DFT results

| Crystal | Symmetry | System | Method | Remark | Result |
|---|---|---|---|---|---|
| gas-phase abstraction reaction of Cl atoms with GeH$_4$ to give GeH$_3$ and HCl | - | - | PBE0-D3(BJ)//ωB97X-D3(BJ) | - | enthalpy of reaction at 298 K -78.2 kJ/mol |
| gaseous BMe2Br | - | - | PBE0-D3(BJ) | - | distance from the central B to the ligand C atom 1.555 Å; distance from the central B to the ligand Br atom 1.935 Å; intrinsic atomic orbital partial charge on the central boron 0.30 e; Bader charge of the central B atom 1.93 e |
| appearance of O⁺ from gaseous IrOF$_3$ under electron impact (co-products: IrF$_3$ + 2 e⁻) | - | - | B2GP-PLYP-D3(BJ)//ωB97X-D3(BJ) | not checked against measurements | 0 K thermochemical threshold energy 18.01 eV |
| alpha-quartz SiO2 | P3221 | C on O's site, net spin 0 μB at charge +2 and 1 μB at charge +1 | HSE06 | one charge is never the lowest (negative U); such barriers missed their lab check, and real ones can be far lower | hole capture barrier E$_b$ (classical, CCD, initial charge state q = +1) 0.09 eV; activation barrier for capture of a hole at charge +1, Marcus model 0.08 eV |
| bare C54-phase TiSi$_2$(001) | - | reaction Mo(CO)6 → Mo(CO)5* + CO* (with further changes of bonds), surface cell area 1.57 nm², p = 10 Pa | transition-state theory on optB88-vdW//r²SCAN+rVV10 | r2SCAN+rVV10 missed its lab check on sticking probabilities; includes a rearrangement of the surface; other bonds change too; the adsorbed molecule has a nearly broken bond; the product can fall back, so it assumes a further step that takes 1 s; the slab has a lower form | log10 of the net rate per site in s⁻¹ at 150 °C, ignoring competing reactions 2.9; log10 of the net rate per site in s⁻¹ at 250 °C, ignoring competing reactions 2.1; log10 of the net rate per site in s⁻¹ at 350 °C, ignoring competing reactions 1.6; log10 of the net rate per site in s⁻¹ at 450 °C, ignoring competing reactions 1.2 |
| conversion of adsorbed CHCHCHCHCH and adsorbed oxygen into adsorbed CHCHCHCHC and adsorbed OH on Co(0001) | - | - | optB88-vdW//rev-vdW-DF2 | not checked against measurements | reaction energy with each species adsorbed separately 0.08 eV |
| gaseous ReO3F | - | name: fluorotrioxorhenium | B2GP-PLYP-D3(BJ)//ωB97X-D3(BJ) | not checked against measurements | adiabatic IE 12.39 eV; vertical electron affinity (VEA) 0.74 eV; adiabatic EA 1.59 eV; VDE (anion) 2.37 eV |
| pristine Ru(0001) | - | benzotriazole adsorbed, 1.01 nm² supercell | r²SCAN+rVV10 | - | adsorption-induced change in cell dipole moment, positive with the positive end outward 0.65 e Å; work-function shift on adsorption -1.21 eV; shift in the adsorption energy due to zero-point vibrations -0.11 eV; adsorption entropy ΔS$_{ads}$ at 250 °C and 1 bar, harmonic approximation -216 J/(mol K) |
| gas-phase reaction Sc(OSiMe3)3 → Sc(OSiMe3)2 + OSiMe3 | - | - | a collision-limit estimate on ωB97M(2)//PBE0-D3(BJ) | not checked against measurements | log10(k∞,max/s⁻¹) at 200 °C -42.7; log10(k∞,max/s⁻¹) at 300 °C -32.0; log10(k∞,max/s⁻¹) at 400 °C -24.5 |
| gas-phase dissociation Te(iPr)Cl⁺ → Te(iPr) + Cl⁺ | - | - | ωB97M-V//ωB97X-D3(BJ) | not checked against measurements; a structure keeps a stray imaginary mode | reaction energy for dissociation at 0 K 7.58 eV |
| Pt | Fm-3m | in shear on (110) along [001], other stresses relaxed | RPBE | sensitive to the electronic smearing; past the first instability in r2SCAN | true shear stress τ at γ = 21% 5.03 GPa |
| NH on Ni(111) | - | surface cell area 0.85 nm² | rev-vdW-DF2 | the surface itself rearranges | Φ(θ = 11.8 nm⁻²) 3.00 eV; Bader net charge per adsorbed species (mean) at 11.8/nm² -0.63 e; Φ(θ = 13.0 nm⁻²) 2.56 eV; Bader net charge per adsorbed species (mean) at 13.0/nm² -0.60 e; Φ(θ = 14.2 nm⁻²) 2.43 eV; Bader net charge per adsorbed species (mean) at 14.2/nm² -0.59 e |
| Si4O5N2 on Si(001) | - | Si atom (bonded to 1 O at 1.70 Å and 2 Si at 2.44 to 2.46 Å; 1.3 Å from the defect's centre; 1.7 Å into the Si from the interface) at a Si vacancy (charge 0; 0.6 Å into the Si from the interface) in a stack | PBEsol ΔSCF on HSE06 geometries | atoms' shifts narrowly missed their lab check; one small model of the interface; atoms move off their sites; the frozen core made Si's shifts 12% too large in test molecules | Si 2p core-level binding-energy shift ΔE$_B$ from the average peak position inside the pristine silicon 1.31 eV; Si 2p core-level shift in the initial-state approximation, relative to the average for atoms inside the silicon in the absence of the defect 1.33 eV; Si 2p XPS shift, screening part (ref. average peak position inside defect-free silicon) -0.02 eV |
| amorphous InGaZnO_x (In/Ga/Zn molar ratio 1/3/6) | - | O atom (neighbours Ga at 1.92 Å (which has 5 O), Zn at 1.96 Å (4 O), Zn at 1.97 Å (5 O), Zn at 2.09 Å (5 O)), defect-free, melt-quenched sample 2, broadened by 1 eV, energy scale aligned to the experimental peak of ZnO | r²SCAN with a full core hole | such values missed their lab check; a learned potential made the glass | oxygen K-edge XAS onset (0.25 Mb cross-section threshold) 532.01 eV; center of gravity of the O K-edge absorption from 528 to 548 eV 538.84 eV; energy of the 1st of 4 peaks in the oxygen K-edge X-ray absorption spectrum 534.4 eV; photon energy of O K-edge absorption peak 2 of 4 536.6 eV; O K-edge absorption peak energy (3rd of 4 peaks) 542.4 eV; O K-edge NEXAFS peak position (4th of 4) 546.6 eV |
| diamond cubic Si | Fd-3m | interstitial Ar, with the pure elements as reservoirs | rev-vdW-DF2 with HSE06 band edges | a lower state may be missing; not checked against measurements | defect formation energy at mid-gap 5.96 eV; most stable charge state with the Fermi level at midgap 0.00 e |
| 4H-SiC(0001) surface with one OH bonded to each topmost Si atom | - | O atom (bonded to O of the surface; accepting 2 H bonds from O) of adsorbed atomic O, θ = 1.02 nm⁻² | r²SCAN ΔSCF on r²SCAN+rVV10 geometries | not checked against measurements; an idealized termination; at best metastable, as a reacted form is lower | initial-state O 1s chemical shift referenced to O bonded to 2 H atoms in the free H$_2$O molecule 0.24 eV |
| MoF$_2$* dissociation to MoF* + F* over the hexagonal MoSi$_2$(10-11) surface with Si termination | - | - | harmonic transition-state theory on optB88-vdW//rev-vdW-DF2 | the same calculation in rev-vdW-DF2 missed its lab check on barriers; the saddle has no imaginary mode on a rigid slab; the surface itself rearranges; the saddle is mainly another motion than the bond's breaking | log10(k$_1$/s⁻¹), forward step, T = 200 °C 9.0; log10(k$_1$/s⁻¹), forward step, T = 300 °C 9.7; log10(k$_1$/s⁻¹), forward step, T = 400 °C 10.1; log10 of the reverse reaction rate per site in s⁻¹ at unit coverages and 300 °C 5.2 |
| amorphous SiO$_2$ with one added Co atom | - | q = -1, midgap Fermi level, mean over the most stable site in each supercell | DD-PBE0 on r²SCAN geometries | not checked against measurements; a learned potential made the glass | solution energy relative to an isolated Co atom 2.53 eV |
| TiN(111) with a full O layer on the sites of the next N layer and one third of the O terminated by H, versus amorphous SiO$_2$ (4.1 OH/nm²) | - | initial uptake of bis(cyclopentadienyl)dimethylhafnium with no inhibitor, precursor pressure of 10 Pa | transition-state theory on rev-vdW-DF2//r²SCAN+rVV10 (no better than guessing on published processes) | this method missed its lab check on sticking probabilities; first steps on ideal surfaces, not a film's selectivity; one patch of a glass that a learned potential made; the slab has a lower form; this approach missed its lab check on selectivity; uptake on oxidised TiN may be too high | log₁₀(r(oxidised TiN)/r(SiO$_2$)), T = 150 °C -3.9; log₁₀(r(oxidised TiN)/r(SiO$_2$)), T = 250 °C -4.1; log₁₀(r(oxidised TiN)/r(SiO$_2$)), T = 350 °C -3.9 |
| freestanding Hf$_{0.5}$Zr$_{0.5}$O$_2$ membrane with (001) faces and 2 cation layers, derived from the polar oIII polymorph (Pca2_1) | - | polar axis ∥ c, alternating Hf/Zr planes, relaxed in-plane cell, as-cut areas, clean, +/− faces from as-cut P | r²SCAN+rVV10 | not checked against measurements; the film left that phase as it relaxed, and what it became depends on the search | effective coordination number in cation layer 1, counted from the positively polarized surface 4.9; effective coordination number in cation layer 2, counted from the positively polarized surface 4.9 |
| decomposition of chemisorbed or physisorbed CH$_2$CHC to surface-bound CHCHC and H on Al/Sc-terminated Al$_3$Sc(111) | - | - | rev-vdW-DF2 | not checked against measurements | reaction energy with each species adsorbed separately -0.19 eV |
| non-crystalline GeS$_2$ | - | reaction Ge-S + HF → Ge-F + H-S of one molecule with one Ge-S bond, at a typical Ge–S–Ge linkage of 82°, breaking bond 2.27 Å, target Ge bonded to 4 S, leaving S to 2 Ge | PBE0-D3(BJ) on r²SCAN+rVV10 geometries | a learned potential made the glass | calculated band gap at Γ of the host cell before the molecule is added 3.00 eV; calculated HOMO–LUMO gap of the reactant-complex cell at Γ 2.93 eV; calculated electronic gap of the cell at k = 0 in the transition state (TS) 3.04 eV; calculated HOMO–LUMO gap of the product cell at Γ 2.99 eV |
| interstitial N$_2$ molecule in a-InGaZnO of composition In:Ga:Zn = 3:1:1 | - | at a void-edge site hosting molecular N$_2$ at q = 0, one N coordinated to In at 2.62 Å, the other not metal-coordinated, E$_F$ = E$_C$, N$_2$ gas reference | HSE06 (relaxed in HSE06) | a learned potential made the glass; not checked against measurements; without dispersion; one site in one model | formation energy in charge state 0 1.44 eV |
| dissociation of adsorbed SiF$_3$CH$_3$ into adsorbed CH$_3$ and adsorbed SiF$_3$ on the Ru/Si-terminated (110) surface of CsCl-type RuSi | - | - | optB88-vdW//rev-vdW-DF2 | not checked against measurements | reaction energy with each species adsorbed separately -0.01 eV |
| monoclinic hafnium oxide | - | oxygen vacancies, 4-fold coordinated O site, charge state 0, isotropic average | PBEsol (partly with r²SCAN force constants) + T-matrix and Boltzmann transport | the same calculation in r2SCAN missed its lab check; the host's anharmonic force constants fit less well than usual; a lower structure may have been missed; this charge state may not be the stable one | number density of defects degrading the 300 K lattice thermal conductivity by 10% 1.9e+20 cm^-3 |
| amorphous In-Zn oxide (In:Zn = 5:1) | - | 60 In atoms, defect-free, quenched sample 1 | HSE06 on r²SCAN geometries | such values missed their lab check, which had only other elements; a learned potential made the glass | mean absolute ¹¹⁵In NQCC (C_Q) over all In nuclei 222 MHz; mean abs(C_Q) of ¹¹⁵In (3 sites, In–O CN = 4) 224 MHz; mean abs(C_Q) of ¹¹⁵In (19 sites, In–O CN = 5) 240 MHz; mean abs(C_Q) of ¹¹⁵In (38 sites, In–O CN = 6) 212 MHz |
| Si dangling bond with mixed back-bonding (two C, one N) near nitrided-SiO$_2$-covered 4H-SiC(11-20) | - | 0.6 Å into the 4H-SiC from interface 2, total charge +1, reaction: Si-H + H on an anion → bare Si + H2 | HSE06 | one path at one site in one model; the reactants have a lower arrangement; this method missed its lab check | E$_a$,fwd 0.64 eV; energy of reaction (final minus initial state) 0.28 eV |
| RuAl | Pm-3m | (111) surface, outer planes as cut: Al/Ru/Al/Ru at depths of 0.0/0.9/1.7/2.6 Å | RPBE//rev-vdW-DF2 | not checked against measurements | work function φ 4.40 eV |
| a bilayer of WSSe (Se-W-S from the bottom) on WSe2 in AbA BaB stacking | - | sites lettered from the bottom, anions in capitals, strained to a common lattice | optB86b-vdW | not checked against measurements; sensitive to the choice of valence shells | interlayer distance between facing atomic planes 3.200 Å |
| carbon-depositing step CCO* → CO* + C* on the (211) face of rhodium | - | - | harmonic transition-state theory on r²SCAN+rVV10//rev-vdW-DF2 | the same calculation in rev-vdW-DF2 missed its lab check on barriers; the slab's lower magnetic state isn't used | log10(k$_1$/s⁻¹), forward step, T = 200 °C 8.5; log10(k$_1$/s⁻¹), forward step, T = 300 °C 9.4; log10(k$_1$/s⁻¹), forward step, T = 400 °C 10.0; log10 of the reverse reaction rate per site in s⁻¹ at unit coverages and 300 °C -0.5 |
| the gas-phase dissociation SeH(NCO) → Se(NCO) + H | - | - | ωB97M-V//ωB97X-D3(BJ) | not checked against measurements | BDE at 0 K 2.95 eV |
| a-Al$_2$O$_3$ (7.2 OH/nm²) | - | reaction [C8H17S]* + MoO2Cl2 → Cl* + [C8H17S]MoO2Cl at a full inhibitor layer of 1-octanethiol (bound by OctSH + OH* → C8H17S* + H2O; 4.5 per nm²), less one molecule per cell,, surface cell area 1.11 nm², p = 10 Pa | transition-state theory on rev-vdW-DF2//r²SCAN+rVV10 | not checked against measurements; from a constrained structure, not a true saddle; one patch of a glass that a learned potential made; the slab has a lower form; the true top may be higher; with estimated vibrations | log10 of the net rate per site in s⁻¹ at 250 °C, ignoring competing reactions 0.9; log10 of the net rate per site in s⁻¹ at 400 °C, ignoring competing reactions 0.6; log10 of the net rate per site in s⁻¹ at 550 °C, ignoring competing reactions 0.5 |